[HSE06//r2SCAN+rVV10] H-passivated Si0.5Ge0.5(100)-2×1 (1 H/dimer atom) at an added O coverage of 13.1 atoms nm⁻², removal of one surface atom as SiO(g), simulation cell with a 1.23 nm² cross-section parallel to the surface (remark: not checked against measurements; a rebuilt layer, which a real surface needn't reach; an upper bound; one random arrangement of the alloy): lowest removal energy found among the sites, with any ligands supplied by the surface = 5.40 eV
[RPBE//r2SCAN+rVV10] initially bare Mo(110), after adsorbing 1.2 H per nm², removal of one surface atom as Mo(g), 0.84 nm² cell (remark: not checked against measurements; an upper bound): lowest removal energy found among the sites, with any ligands supplied by the surface = 6.98 eV
[r2SCAN+rVV10] Br adsorbed on clean Si(100)-p(2×2) with tilted dimers, 5.1 atoms/nm², removal of one surface atom as SiBr(g), simulation cell with a 1.18 nm² cross-section parallel to the surface (remark: not checked against measurements; an upper bound): lowest removal energy found among the sites, with any ligands supplied by the surface = 6.09 eV
[r2SCAN+rVV10] I-adsorbed Pt(111) (θ = 5.0 I/nm², initially adsorbate-free surface), removal of one surface atom as PtI4(g), simulation cell with a 0.80 nm² cross-section parallel to the surface (remark: not checked against measurements; an upper bound; r2SCAN+rVV10's magnetism here may be an artefact): lowest removal energy found among the sites, with any ligands supplied by the surface = 9.12 eV
[r2SCAN+rVV10] initially bare InP(110), after adsorbing 8.2 F per nm², removal of one surface atom as PF3(g), 1.47 nm² cell (remark: not checked against measurements; a rebuilt layer, which a real surface needn't reach; an upper bound): lowest removal energy found among the sites, with any ligands supplied by the surface = 1.60 eV
[RPBE//r2SCAN+rVV10] initially bare amorphous HfO2 surface after substitution of 2 F for each of 10.0 O atoms per nm², removal of one surface atom as HfF4(g), simulation cell with a 1.20 nm² cross-section parallel to the surface (remark: not checked against measurements; a rebuilt layer, which a real surface needn't reach; an upper bound; one patch of a glass that a learned potential made; the slab may be too thin): lowest removal energy found among the sites, with any ligands supplied by the surface = -0.15 eV
[rev-vdW-DF2//r2SCAN+rVV10] S-adsorbed Al(111) (θ = 10.9 S/nm², initially adsorbate-free surface), removal of one surface atom as Al(g), simulation cell with a 0.83 nm² cross-section parallel to the surface (remark: not checked against measurements; a rebuilt layer, which a real surface needn't reach; an upper bound): lowest removal energy found among the sites, with any ligands supplied by the surface = 4.00 eV
[r2SCAN+rVV10] initially bare Cu(110), after adsorbing 16.7 F per nm², removal of one surface atom as CuF(g), 0.72 nm² cell (remark: not checked against measurements; a rebuilt layer, which a real surface needn't reach; an upper bound): lowest removal energy found among the sites, with any ligands supplied by the surface = 3.77 eV
[rev-vdW-DF2//r2SCAN+rVV10] Cl adsorbed on clean Ge(100)-p(2×2) with tilted dimers, 6.3 atoms/nm², removal of one surface atom as GeCl(g), simulation cell with a 1.28 nm² cross-section parallel to the surface (remark: not checked against measurements; an upper bound): lowest removal energy found among the sites, with any ligands supplied by the surface = 3.93 eV
[r2SCAN+rVV10] initially bare TiN(100), after replacing 2.8 N per nm² by O, removal of one surface atom as TiO2(g), 0.71 nm² cell (remark: not checked against measurements; an upper bound): lowest removal energy found among the sites, with any ligands supplied by the surface = 10.62 eV
[RPBE//r2SCAN+rVV10] InGaZnO4 (amorphous, OH-terminated, rearranged) with F substituted for OH at an areal density of 3.4 nm⁻², removal of one surface atom as GaF3(g), simulation cell with a 1.16 nm² cross-section parallel to the surface (remark: not checked against measurements; an upper bound; one patch of a glass that a learned potential made): lowest removal energy found among the sites, with any ligands supplied by the surface = 4.38 eV
[RPBE//r2SCAN+rVV10] α-quartz SiO2(0001) with 9.7 geminal silanols per nm², after adsorbing 5.6 HF per nm², removal of one surface atom as H2O(g), 1.44 nm² cell (remark: not checked against measurements; an upper bound): lowest removal energy found among the sites, with any ligands supplied by the surface = 0.31 eV
[r2SCAN+rVV10] Ru(0001) with O preadsorbed in 25% of the hcp hollows (2×2) after an uptake of 11.9 × 10¹⁴ F atoms/cm², removal of one surface atom as RuO2F2(g), simulation cell with a 1.01 nm² cross-section parallel to the surface (remark: not checked against measurements; a rebuilt layer, which a real surface needn't reach; an upper bound): lowest removal energy found among the sites, with any ligands supplied by the surface = 6.19 eV
[HSE06//r2SCAN+rVV10] hydroxylated cubic bixbyite In2O3(111) (initial bridging OH density 3.4 nm⁻²) at an adsorbed HF coverage of 4.5 nm⁻², removal of one surface atom as InF3(g), simulation cell with a 1.78 nm² cross-section parallel to the surface (remark: not checked against measurements; a rebuilt layer, which a real surface needn't reach; an upper bound): lowest removal energy found among the sites, with any ligands supplied by the surface = 4.83 eV
[RPBE//r2SCAN+rVV10] initially bare (10-10) surface of AlN after replacing 3.2 N per nm² with 3 Cl each, removal of one surface atom as AlCl3(g), simulation cell with a 0.93 nm² cross-section parallel to the surface (remark: not checked against measurements; an upper bound): lowest removal energy found among the sites, with any ligands supplied by the surface = 1.14 eV
[r2SCAN+rVV10] hydroxylated anatase TiO2(001) at 4.7 terminal OH per 100 Å² after adsorbing 6.2 HF per 100 Å², removal of one surface atom as H2O(g), simulation cell with a 1.28 nm² cross-section parallel to the surface (remark: not checked against measurements; a rebuilt layer, which a real surface needn't reach; an upper bound): lowest removal energy found among the sites, with any ligands supplied by the surface = 0.95 eV
[RPBE//r2SCAN+rVV10] rearranged form of fluorinated monoclinic ZrO2(-111), with F, after replacing 1.5 O per nm² by 2 F each, removal of one surface atom as ZrF4(g), 1.33 nm² cell (remark: not checked against measurements; a rebuilt layer, which a real surface needn't reach; an upper bound): lowest removal energy found among the sites, with any ligands supplied by the surface = 0.38 eV
[rev-vdW-DF2//r2SCAN+rVV10] restructured pre-fluorinated wurtzite ZnO(10-10) carrying F, following adsorption of 3.0 HF nm⁻², removal of one surface atom as H2O(g), simulation cell with a 1.34 nm² cross-section parallel to the surface (remark: not checked against measurements; a rebuilt layer, which a real surface needn't reach; an upper bound): lowest removal energy found among the sites, with any ligands supplied by the surface = 2.00 eV
[rev-vdW-DF2//r2SCAN+rVV10] initially bare cubic TaN(100), after replacing 2.6 N per nm² by O, removal of one surface atom as NO(g), simulation cell with a 0.77 nm² cross-section parallel to the surface (remark: not checked against measurements; a rebuilt layer, which a real surface needn't reach; an upper bound; r2SCAN+rVV10's magnetism here may be an artefact; the starting surface has a lower form): lowest removal energy found among the sites, with any ligands supplied by the surface = 7.46 eV
[RPBE//r2SCAN+rVV10] F-adsorbed Ir(111) (θ = 15.7 F/nm², initially adsorbate-free surface), removal of one surface atom as IrF(g), simulation cell with a 0.76 nm² cross-section parallel to the surface (remark: not checked against measurements; an upper bound): lowest removal energy found among the sites, with any ligands supplied by the surface = 5.51 eV
[rev-vdW-DF2//r2SCAN+rVV10] initially bare GaN(10-10), after adsorbing 9.1 HF per nm², removal of one surface atom as NH3(g), 0.99 nm² cell (remark: not checked against measurements; a rebuilt layer, which a real surface needn't reach; an upper bound): lowest removal energy found among the sites, with any ligands supplied by the surface = 1.82 eV
[rev-vdW-DF2//r2SCAN+rVV10] hydroxylated rutile SnO2(110), with 4.7 terminal OH and 4.7 bridging OH per nm², after adsorbing 4.7 HCl per nm², removal of one surface atom as H2O(g), 1.29 nm² cell (remark: not checked against measurements; an upper bound; sensitive to the slab's thickness): lowest removal energy found among the sites, with any ligands supplied by the surface = 0.81 eV
[RPBE//r2SCAN+rVV10] initially clean NiAl(110) after adsorption of 4.3 Cl atoms per nm², removal of one surface atom as Ni(g), simulation cell with a 0.92 nm² cross-section parallel to the surface (remark: not checked against measurements; an upper bound): lowest removal energy found among the sites, with any ligands supplied by the surface = 4.22 eV